[PBEsol ΔSCF on r2SCAN+rVV10 geometries] (0001) face of ruthenium with 25% of its hcp hollows filled by oxygen in a 2×2 superstructure, surface Ru atom (bonded to 9 Ru, and to N of the adsorbate; 1.2 Å below the adsorbate-free surface's top heavy atom; one of 2 alike) beside intact adsorbed 1,3-dimethylimidazol-2-ylidene, 0.99 nm⁻² coverage (remark: its lab check passed, but had no case like this; a bond of the surface opens): E_B(Ru 3d5/2) (E_F = 0, calibrated to one experimental line) = 279.98 eV, ΔE_B(Ru 3d5/2) relative to the substrate line = -0.02 eV
[ωB97M-V//ωB97X-D3(BJ)] dissociative ionization of gas-phase POBr by electron impact to give PO⁺ + Br + 2e⁻ (remark: not checked against measurements): thermochemical threshold at 0 K = 11.35 eV
[r2SCAN] a-In–Ga–Zn–O with cation ratio In:Ga:Zn = 1:2:1, O atom (bonded to 1 In and 2 Ga; 2.78 Å from the defect) at interstitial H (charge -1; as H on metal; nearest metals Ga at 1.6 Å, Ga at 2.4 Å, Ga at 2.7 Å, Ga at 2.8 Å and Zn at 3.4 Å) (remark: such values missed their lab check; a learned potential made the glass; usually not the lowest form at this charge): ¹⁷O QCC (C_Q) = 6.01 MHz, electric field gradient asymmetry parameter = 0.35
[r2SCAN on r2SCAN+rVV10 geometries] OSG (SiCOH) with two methyl groups per three Si atoms (modeled as Si₂₇C₁₈O₄₅H₅₄), one NO molecule, at the bottleneck of one simulation cell, centered 1.87 Å from the nearest atom of the unperturbed glass, shortest guest–host contact O···H 2.32 Å (remark: not checked against measurements; the glass is a bond-switching model; the search can miss sites where the gas takes an electron or reacts): permeation activation energy E_P (maximum along the most favorable pathway through the glass, measured from the free gas) = 0.53 eV, E_a for diffusion (highest transition state on the easiest route through the glass vs. the most stable site) = 0.59 eV
[RPBE//r2SCAN+rVV10] amorphous SiO2 with 4.1 Si-CH3 per nm², etch step (*O)3Si(CH3) + HF(g) + NH3(g) → (*O)2SiF(CH3) + *OH + NH3(g) (HF breaking the Si-O back bond, with NH3 as the proton's relay), at the Si that starts bonded to O at 1.61, O at 1.64, O at 1.66 and C at 1.84 Å, whose 1.66 Å bond breaks, 1.45 nm² cell (remark: not checked against measurements; a better way to the gas may need less; may include the release of crowding strain; one patch of a glass that a learned potential made; one site of one small amorphous model): desorption energy of the gas-phase product = 0.21 eV
[B3LYP-D4/C-PCM with no outer waters] [GaI(H₂O)₅]²⁺(aq), singlet state, octahedral geometry: Ga-I distance = 2.617 Å, shortest bond distance between gallium and an aqua ligand = 2.029 Å, greatest gallium–oxygen bond length to an aqua ligand = 2.047 Å
[ωB97M-V//ωB97X-D3(BJ)] gaseous SrMe2, name: dimethylstrontium: C 2p contribution to the orbital from which the electron is removed in vertical ionisation = 83 %, C 2s contribution to the orbital from which the electron is removed in vertical ionisation = 8 %, proportion of the orbital vacated on vertical ionisation lying outside the occupied shells of the free atoms = 6 %, rms radius of the hole orbital for vertical ionization = 2.3 Å
[HSE06] beta-trisilicon tetranitride [P6₃/m, hexagonal], Ti_Si center, lowest-energy structure taken separately for each charge (remark: the supercell may bias an open shell's anisotropy; not checked against measurements): lowest principal value of the elastic dipole tensor for q = -1, E_F = E_VBM (positive = expansive) = 9.9 eV, intermediate principal component of the defect elastic dipole in charge state -1, Fermi energy at the valence-band maximum, positive for a defect that expands the host = 16.1 eV, maximum principal elastic dipole, charge -1, E_F − E_VBM = 0 (positive for expansion) = 21.5 eV
[ωB97M-V//ωB97X-D3(BJ)] gas-phase dissociation GaF3(OMe2)⁺ (in loosely held pieces) → GaF2(OMe2)⁺ + F (remark: not checked against measurements): dissociation energy at 0 K = 1.90 eV
[r2SCAN+rVV10] hydroxyl-covered α-Al₂O₃(0001) surface bearing 15.3 bridging OH groups nm⁻², reaction O-AlCl2* + H2O → O-AlCl(OH)* + HCl (co-reactant's ligand exchange; following O-H* + AlCl3 → O-AlCl2* + HCl; the grafted Al is bonded to one O and two OH of the surface), surface supercell of 1.37 nm² (remark: the saddle covers only part of the step): R(H-Cl) in the transition-state geometry, new bond = 1.87 Å, R(Al-O) in the transition-state geometry, new bond = 1.98 Å, d(O–H) at the TS (bond cleaved) = 1.03 Å, d(Al–Cl) at the TS (bond cleaved) = 3.02 Å, lower bound on ν_imag at the transition state = 63 cm^-1
[r2SCAN+rVV10] rutile TiO2 with 1 Be for Ti and 2 Sb for Ti in 8 formula units, lowest arrangement found, stress-free, space group P1, the ideal rutile cell's axes a ≤ b (remark: not checked against measurements; the rutile cell is partly reconstructed): a = 4.596 Å, unit cell parameter b = 4.702 Å, c lattice parameter = 2.959 Å, V_cell/Z = 31.97 Å³, maximum deviation from 90° of the angles between lattice vectors = 0.5 °
[PBEsol ΔSCF on r2SCAN+rVV10 geometries] clean Cu(111), Cl atom (in ClIn; bonded to In) of reacted InCl3 (split into ClIn (on Cu) and 2 × Cl (on Cu)), 1.14 nm⁻² coverage (remark: its lab check passed, but had no case like this; other products may be lower; a charge-transfer final state, so the main line may lie higher): E_B(Cl 2p3/2) (E_F = 0, calibrated to one experimental line) = 198.12 eV
[r2SCAN] a-In–Ga–Zn–O with cation ratio In:Ga:Zn = 2:1:1, O atom (neighbours Ga at 1.89 Å (which has 4 O), In at 2.07 Å (4 O), In at 2.30 Å (6 O); 2.07 Å from the defect) at an O vacancy (charge +2; the missing O was bonded to 4 In; nearest metals In at 2.1 Å, In at 2.2 Å, In at 2.6 Å, In at 2.9 Å and In at 3.5 Å) (remark: such values missed their lab check; a learned potential made the glass): ¹⁷O QCC (C_Q) = 6.45 MHz, electric field gradient asymmetry parameter = 0.44
[LAK on r2SCAN geometries] underdense amorphous InGaZnO₄ of density 5.53 g/cm³, O atom (bonded to 4 In; 3.57 Å from the defect) at an O vacancy holding one H (charge -1; as H on metal; the missing O was bonded to 1 In and 2 Zn; nearest metals Zn at 1.2 Å, In at 1.9 Å, Zn at 2.1 Å, Ga at 3.1 Å and Zn at 3.7 Å) (remark: such values missed their lab check; a learned potential made the glass; metals trap two of the electrons, and in HSE06 such forms are almost never as stable as charge +1; includes a lasting rearrangement of the glass): ¹⁷O QCC (C_Q) = -3.21 MHz
[ωB97M-V/SMD//B3LYP-D4] hafnium–oxygen bond rupture by H₂O₂ in water, with the oxygen–oxygen bond preserved, for the HfF₃–OSi(OH)₃ cluster representing hafnium silicate, 3 additional explicit H₂O, etchant at 1 mol L⁻¹, path starting with binding of the new group at the metal center (remark: this method missed its lab check; includes the metal's uptake of water; the metal may hold too few waters; forms with a further bridge, which can be much lower, were left out): ΔE_el(separated reactants → reactant complex) = -149.5 kJ mol⁻¹, relative electronic energy of TS1 (Hf–O bond forming, separated reactants = 0) = -125.7 kJ mol⁻¹, electronic energy of the first intermediate (bond intact, new non-water ligand on the metal) relative to the separated reactants = -138.3 kJ mol⁻¹, electronic energy change from the isolated reactants to transition state 2 (2 transfers of hydrogen) = -89.9 kJ mol⁻¹, electronic energy, with respect to the isolated reactants, of the second intermediate with the bond unbroken and a new group other than H2O bound to the metal centre = -130.7 kJ mol⁻¹, third-step (Hf–O bond scission) transition-state electronic energy relative to the reactants at infinite separation = -95.6 kJ mol⁻¹
[LAK with a full core hole on r2SCAN geometries] a-In–Ga–Zn–O with cation ratio In:Ga:Zn = 5:1:6, O atom (neighbours Ga at 1.91 Å (which has 3 O), Zn at 1.96 Å (4 O), Zn at 2.02 Å (4 O), Zn at 2.05 Å (4 O); 2.48 Å from the defect) at an O vacancy (charge 0; the missing O was bonded to 1 In, 1 Ga and 2 Zn; nearest metals Ga at 1.5 Å, In at 2.0 Å, Zn at 2.1 Å, Zn at 2.8 Å and Zn at 2.9 Å) (remark: such values missed their lab check; a learned potential made the glass): defect-induced shift of the same atom's O K-edge onset = 0.19 eV, shift of the intensity-weighted mean energy of the O K-edge absorption vs. the same atom with the defect absent = 0.27 eV
[HSE06 on r2SCAN geometries] amorphous Ga-Zn-O with Ga:Zn = 1:5, Zn atom (neighbours O at 1.87, 1.94 and 2.02 Å; nearest metal Zn at 2.65 Å; 2.05 Å from the defect) at an O vacancy (charge +1; the missing O was bonded to 1 Ga and 3 Zn; nearest metals Zn at 1.4 Å, Zn at 2.1 Å, Zn at 2.2 Å, Ga at 2.3 Å and Zn at 3.4 Å) (remark: a learned potential made the glass; this form is never the stable one in HSE06): s contribution to the local spin moment in the PAW sphere = 0.044 electrons, p-orbital spin population in the atom's PAW sphere = 0.056 electrons, d contribution to the atomic spin moment inside the PAW sphere = 0.010 electrons
[r2SCAN] substitutional N on the O site in amorphous In-Ga-O (In:Ga = 1:2), q = 0, N bound to Ga (1.87 Å), In (2.15 Å) and In (2.22 Å) (remark: a learned potential made the glass): atoms-in-molecules (AIM) charge on that nitrogen atom = -1.13 e
[r2SCAN] a-In–Ga–Zn–O with cation ratio In:Ga:Zn = 1:3:2, Ga atom (bonded to 4 O; 3.81 Å from the defect) at interstitial H (charge -1; as H on metal; nearest metals Ga at 1.6 Å, Ga at 2.5 Å, Zn at 2.8 Å, Zn at 2.9 Å and Zn at 3.4 Å) (remark: not checked against measurements; a learned potential made the glass; usually not the lowest form at this charge; includes a lasting rearrangement of the glass; without the cell's charged background, about 0.2 eV higher per unit of positive charge; with the core hole its sign may differ): initial-state contribution to the Ga 1s binding energy shift from the average over Ga atoms in the defect-free film = -0.27 eV, initial-state Ga 1s core-level binding energy shift relative to the same atom in the defect-free structure = -0.02 eV
[r2SCAN+rVV10] Si(111) surface with each topmost Si atom bonded to one H atom, etch step (*Si)3Si(NH2) + HCl(g) → (*Si)2SiCl(NH2) + *SiH (HCl breaking the Si-Si back bond), in-plane cell area of 1.15 nm² (remark: not checked against measurements): binding energy of the reactant to the surface (negative if bound) = -0.36 eV, product energy minus the sum of the isolated reactant energies = 0.04 eV
[optB88-vdW//r2SCAN+rVV10] clean Mo(110), inhibitor layer of hexafluoroacetylacetone (enol) (bound by Hhfac → C5HO2F6* + ½ H2), supercell area of 1.54 nm² (remark: r2SCAN+rVV10 missed its lab check on layers' densities and losses): saturation coverage θ_sat (filled until no sites remain or further molecules gain over 2.0 eV less than the first) = 2.6 molecules per nm²
[optB88-vdW//rev-vdW-DF2] the reaction cyclo[CH(O)CHCHCHCH]* → (Cp)* + O* on Co(0001) (remark: the same calculation in rev-vdW-DF2 missed its lab check): activation energy from the adsorbed reactant = 0.34 eV
[PBEsol (partly with r2SCAN force constants) + T-matrix and Boltzmann transport] monoclinic hafnium dioxide [P2₁/c, monoclinic], V_O, three-coordinate O site, charge state q = 0, isotropic average (remark: the same calculation in r2SCAN missed its lab check; the host's anharmonic force constants fit less well than usual; a lower structure may have been missed; this charge state may not be the stable one): phononic thermal conductivity at 300 K with 1 × 10¹⁷ defects per cubic centimeter = 13.1 W m-1 K-1, phononic thermal conductivity at 300 K with 1 × 10¹⁸ defects per cubic centimeter = 13.1 W m-1 K-1, k_L (300 K, defect conc. 1e19 cm⁻³) = 12.9 W m-1 K-1, κ_latt(300 K) at a defect concentration of 1×10²⁰ cm⁻³ = 11.5 W m-1 K-1, 300 K lattice thermal conductivity at a defect density of 1E21 cm-3 = 7.27 W m-1 K-1
[rev-vdW-DF2] Al(N(CH₃)₂)2Cl* → Al(N(CH₃)₂)2* + Cl* on the Al/Ni-terminated NiAl(110) surface (remark: the saddle has no imaginary mode on a rigid slab): Al-Cl separation at the saddle point for the dissociating bond = 2.80 Å, Q_ads^TS (Bader, net) = -0.39 e, ΔZPE‡ (forward) = -0.07 eV
[RPBE//rev-vdW-DF2] the reaction Ir(EtCp)(cod)* → Ir(cod)* + (EtCp)* on Ir(111) precovered with 5.6 NH per nm², 1.61 nm² cell, cod: 1,5-cyclooctadiene (remark: the layer has a lower arrangement that the search missed; the layer rearranges into a higher form than its reference, and a lower one may exist; the search may have missed a lower arrangement of the layer; the path may rise further; only an estimate, as no saddle converged): E_TS − E(gas-phase reactant) = 3.30 eV
[ωB97M-V//PBE0-D3(BJ)] gas-phase reaction SnH3(OiPr) → SnH2(OiPr) + H: bond strength as the dissociation enthalpy at T = 298 K = 308.3 kJ mol⁻¹, reaction Gibbs energy, Δ_rG, at T = 298 K and p = 1 bar = 274 kJ mol⁻¹, reaction Gibbs energy, Δ_rG, at T = 500 K and p = 1 bar = 249 kJ mol⁻¹, reaction Gibbs energy, Δ_rG, at T = 700 K and p = 1 bar = 224 kJ mol⁻¹
[harmonic transition-state theory on RPBE//rev-vdW-DF2] CH₂CNC(ads) → CH₂C(ads) + CN(ads) on Rh(111): base-10 logarithm of the forward reaction rate constant in s⁻¹ at 200 °C = 8.1, base-10 logarithm of the forward reaction rate constant in s⁻¹ at 300 °C = 9.1, base-10 logarithm of the forward reaction rate constant in s⁻¹ at 400 °C = 9.7, base-10 logarithm of the per-site reverse rate constant in s⁻¹ at 300 °C and unit coverages = 3.4
[r2SCAN] Mo-for-Ta substitution in amorphous Ta₇₅Si₂₅, mean of the per-site values (remark: not checked against measurements; a learned potential made the glass): substitution energy relative to bulk Mo and bulk Ta = -0.12 eV
[scalar-relativistic r2SCAN] Ga–Ta pair (neutral atoms, isolated), lowest electronic state located, positive if the negative end points away from Ta: electric dipole moment μ(r = 0.8 Å) = 4.47 D, electric dipole moment μ(r = 0.9 Å) = 5.23 D, electric dipole moment μ(r = 1 Å) = 5.08 D, electric dipole moment μ(r = 1.1 Å) = 4.81 D, electric dipole moment μ(r = 1.2 Å) = 4.51 D, electric dipole moment μ(r = 1.3 Å) = 2.83 D
[r2SCAN-D4//ωB97X-D3(BJ)] gas-phase dipolar dissociation e⁻ + PdI → Pd⁺ + I⁻ + e⁻ (remark: not checked against measurements): thermochemical threshold at 0 K = 7.74 eV
[harmonic transition-state theory on optB88-vdW//rev-vdW-DF2] the reaction Al(hfac)I* → AlI* + hfac* on Al-terminated θ-CuAl2(001), hfac: hexafluoroacetylacetonate (remark: the same calculation in rev-vdW-DF2 missed its lab check on barriers; the surface itself rearranges; the saddle has no imaginary mode on a rigid slab): base-10 logarithm of the per-site reverse rate constant in s⁻¹ at 300 °C and unit coverages = 7.8
[ωB97M-V//r2SCAN+rVV10] bulk solid phase of NiCl₂ [R-3m], etch reaction NiCl2(s) + H2(g) → NiHCl(g) + HCl(g) (remark: only r2SCAN+rVV10 has a lab check's verdict): overall ΔE per removed atom = 4.03 eV